Simulation summary

crystal & space group & functional & lattice constant a [Å] & lattice constant c [Å] \\
\hline
Mg2Cu3P & P63/mmc, no. 194 & r²SCAN & 4.977 & 7.734 \\